Relaxed structures from a DFT study of SiH3 adsorbed on Si-terminated IrSi(011) (axes b < a < c) precovered with 15.3 Si per nm²

They can include metastable forms and reference structures, such as a clean host or a free molecule. Learned potentials proposed many of the starting structures, and made any amorphous part.

A slab (H3Ir48Si73), relaxed in rev-vdW-DF2 with the first 48 atoms held:
124
Lattice="13.176 0 0 -5.5698 11.9409 0 0 0 27.5" pbc="T T F"
Si 6.923 2.416 6
Si -0.296 2.818 6
Si 2.237 5.401 6
Si 8.194 5.803 6
Si -2.449 8.386 6
Si 3.507 8.788 6
Si 6.04 11.371 6
Si -1.179 11.774 6
Ir 0.398 0.6 6.788
Ir 4.62 2.107 6.788
Ir 8.888 3.585 6.788
Ir -0.066 5.092 6.788
Ir 4.201 6.571 6.788
Ir 8.423 8.078 6.788
Ir -0.485 9.556 6.788
Ir 3.737 11.063 6.788
Ir 6.696 0.194 7.05
Ir 10.963 1.672 7.05
Ir 2.009 3.179 7.05
Ir 6.277 4.657 7.05
Ir -2.677 6.164 7.05
Ir 1.59 7.643 7.05
Ir 5.812 9.15 7.05
Ir -3.096 10.628 7.05
Si 2.703 0.961 7.837
Si 8.66 1.364 7.837
Si 11.193 3.947 7.837
Si 3.973 4.349 7.837
Si 6.506 6.932 7.837
Si -0.713 7.334 7.837
Si 1.82 9.917 7.837
Si 7.777 10.319 7.837
Si 12.434 0.724 8.916
Si 5.215 1.126 8.916
Si 7.747 3.709 8.916
Si 0.528 4.111 8.916
Si 3.061 6.694 8.916
Si 9.018 7.096 8.916
Si -1.625 9.68 8.916
Si 4.331 10.082 8.916
Ir 10.131 0.415 9.704
Ir 1.222 1.894 9.704
Ir 5.444 3.401 9.704
Ir 9.712 4.879 9.704
Ir 0.758 6.386 9.704
Ir 5.025 7.864 9.704
Ir -3.929 9.371 9.704
Ir 0.339 10.849 9.704
Ir -1.369 2.99 9.913
Ir 3.321 0.028 10.029
Ir 7.529 1.51 10.016
Ir 2.821 4.482 9.97
Ir 7.101 5.971 10.035
Ir -1.822 7.491 9.992
Ir 2.435 8.951 9.978
Ir 6.647 10.456 9.957
Si 3.494 2.316 10.744
Si 9.518 2.662 10.652
Si -1.141 5.242 10.747
Si 7.297 8.27 10.724
Si 0.186 8.602 10.737
Si -4.551 11.615 10.727
Si 4.808 5.62 10.754
Si 2.607 11.228 10.767
Si 0.152 2.099 11.793
Si 8.521 4.997 11.798
Si 3.932 8.011 11.836
Si -3.341 8.386 11.822
Si 5.169 11.336 11.787
Si 6.038 2.467 11.865
Si 1.364 5.507 11.852
Si -0.781 11.018 11.851
Ir 11.027 1.695 12.447
Ir -2.673 6.177 12.544
Ir -3.089 10.63 12.633
Ir 6.733 0.243 12.727
Ir 5.869 9.21 12.672
Ir 4.068 1.272 12.829
Ir 8.364 2.681 12.785
Ir 2.028 3.31 12.82
Ir 3.68 5.785 12.83
Ir 7.873 7.192 12.798
Ir 1.666 7.747 12.772
Ir -1.052 8.715 12.782
Ir 6.301 4.701 12.892
Ir 3.255 10.237 12.869
Ir 7.47 11.719 12.85
Ir -0.586 4.348 12.983
Si 10.328 3.877 13.377
Si 9.181 0.525 13.576
Si 1.765 0.988 13.607
Si 8.205 9.482 13.611
Si 0.879 9.979 13.602
Si 4.362 3.541 13.662
Si -0.393 6.607 13.683
Si 5.604 6.965 13.676
Si 12.044 1.269 14.615
Si 0.497 3.119 14.817
Si 7.936 4.122 14.757
Si 9.657 5.838 14.814
Si 5.015 9.148 14.941
Si 1.879 6.724 15
Si -2.76 10.209 15.002
Si 2.452 4.413 15.084
Si 2.666 8.933 15.062
Si 6.664 0.392 15.169
Si 6.688 10.808 15.19
Si 4.679 1.564 15.259
Si 8.005 7.451 15.313
Si -0.876 8.872 15.334
Si 5.89 4.995 15.403
Si 8.51 1.867 15.457
Si -1.553 4.572 15.553
Si 2.715 0.48 15.679
Si -0.255 6.676 16.149
Si 5.836 7.195 16.236
Si 8.488 9.553 16.182
Si 0.961 10.163 16.178
Si 10.734 2.386 16.258
Si 4.281 3.615 16.353
H 10.672 0.027 18.372
Si 11.154 1.444 18.366
H -0.545 1.46 18.604
H 10.471 2.194 19.461

A slab (H3Ir48Si73), relaxed in rev-vdW-DF2 with the first 48 atoms held:
124
Lattice="13.176 0 0 -5.5698 11.9409 0 0 0 27.5" pbc="T T F"
Si 6.923 2.416 6
Si -0.296 2.818 6
Si 2.237 5.401 6
Si 8.194 5.803 6
Si -2.449 8.386 6
Si 3.507 8.788 6
Si 6.04 11.371 6
Si -1.179 11.774 6
Ir 0.398 0.6 6.788
Ir 4.62 2.107 6.788
Ir 8.888 3.585 6.788
Ir -0.066 5.092 6.788
Ir 4.201 6.571 6.788
Ir 8.423 8.078 6.788
Ir -0.485 9.556 6.788
Ir 3.737 11.063 6.788
Ir 6.696 0.194 7.05
Ir 10.963 1.672 7.05
Ir 2.009 3.179 7.05
Ir 6.277 4.657 7.05
Ir -2.677 6.164 7.05
Ir 1.59 7.643 7.05
Ir 5.812 9.15 7.05
Ir -3.096 10.628 7.05
Si 2.703 0.961 7.837
Si 8.66 1.364 7.837
Si 11.193 3.947 7.837
Si 3.973 4.349 7.837
Si 6.506 6.932 7.837
Si -0.713 7.334 7.837
Si 1.82 9.917 7.837
Si 7.777 10.319 7.837
Si 12.434 0.724 8.916
Si 5.215 1.126 8.916
Si 7.747 3.709 8.916
Si 0.528 4.111 8.916
Si 3.061 6.694 8.916
Si 9.018 7.096 8.916
Si -1.625 9.68 8.916
Si 4.331 10.082 8.916
Ir 10.131 0.415 9.704
Ir 1.222 1.894 9.704
Ir 5.444 3.401 9.704
Ir 9.712 4.879 9.704
Ir 0.758 6.386 9.704
Ir 5.025 7.864 9.704
Ir -3.929 9.371 9.704
Ir 0.339 10.849 9.704
Ir -1.366 2.993 9.915
Ir 3.321 0.022 10.021
Ir 7.525 1.504 9.994
Ir 2.821 4.489 9.962
Ir 7.104 5.971 10.04
Ir -1.831 7.482 10.001
Ir 2.431 8.951 9.968
Ir 6.651 10.457 9.956
Si 9.513 2.67 10.642
Si 3.475 2.327 10.707
Si 7.31 8.261 10.726
Si 0.181 8.602 10.725
Si -4.548 11.613 10.733
Si -1.16 5.242 10.759
Si 4.809 5.619 10.758
Si 2.615 11.22 10.767
Si 0.153 2.081 11.805
Si 8.527 4.979 11.813
Si 1.371 5.504 11.846
Si 3.91 8.004 11.822
Si -0.804 10.992 11.843
Si 5.166 11.326 11.787
Si 6.005 2.467 11.856
Si -3.349 8.359 11.852
Ir 11.01 1.686 12.395
Ir -2.694 6.133 12.605
Ir 5.863 9.188 12.61
Ir 6.719 0.22 12.681
Ir 4.053 1.242 12.737
Ir 8.297 2.68 12.721
Ir -3.097 10.64 12.65
Ir 2.01 3.314 12.802
Ir 3.657 5.792 12.831
Ir 7.866 7.188 12.831
Ir 1.654 7.757 12.751
Ir -1.073 8.692 12.761
Ir 6.263 4.712 12.876
Ir 3.264 10.246 12.899
Ir 7.459 11.722 12.852
Ir -0.602 4.344 13.017
Si 10.321 3.722 13.54
Si 9.156 0.559 13.562
Si 4.338 3.51 13.636
Si 8.185 9.493 13.622
Si 0.865 9.973 13.585
Si 1.814 0.941 13.675
Si -0.369 6.617 13.673
Si 5.579 6.983 13.668
Si 12.026 1.288 14.602
Si 7.868 4.133 14.723
Si 0.512 3.09 14.798
Si 9.527 5.892 14.818
Si 4.963 9.242 14.858
Si 1.899 6.762 14.987
Si 6.517 0.405 15.106
Si 2.426 4.428 15.076
Si 2.624 8.982 15.096
Si -2.85 10.343 15.052
Si 4.475 1.5 15.207
Si 6.646 10.871 15.204
Si -0.955 8.961 15.274
Si 8.368 1.882 15.407
Si 5.831 5.016 15.39
Si 7.906 7.492 15.366
Si -1.464 4.931 15.476
Si 2.493 0.557 15.914
Si 10.603 2.795 15.861
Si -0.199 6.847 16.181
Si 5.704 7.239 16.204
Si 8.411 9.598 16.199
Si 0.885 10.209 16.169
Si 4.246 3.586 16.314
H -0.02 0.908 17.844
Si 1.461 1.073 17.967
H 1.764 2.496 18.312
H 1.969 0.181 19.053
